Compound, Space group, Method, Remark, net magnetic moment μ [μB/atom]
LaRuGa3, Pm-3m, r2SCAN+rVV10, -, 0.0
Mg₅CdO₆, "C2/m, No. 12", r2SCAN, -, 0.0
HfPtZn, "Pnma, No. 62", r2SCAN, -, 0.0
hexagonal close-packed Eu, -, r2SCAN, -, 0.0
HgCdTe2, P-4m2, r2SCAN+rVV10, -, 0.0
D022 HfAl₃, "I4/mmm, No. 139", r2SCAN+rVV10, -, 0.0
Ra₇Co₆O₁₉, "C2/m, No. 12", r2SCAN, the magnetic order is undecided, 0.0
Ca₇Ag₁₆HgTe₁₆, "C2/m, No. 12", HSEsol, -, 0.0
BaIrAs, P213, r2SCAN, -, 0.0
Ba₁₅Cu₈ScO₂₄, "P1, No. 1", r2SCAN+U, the magnetic order is undecided, 0.0
RaPbCl2F2, P4mm, HSE06, -, 0.0
CaV₂O₆, "C2/m, No. 12", r2SCAN, -, 0.0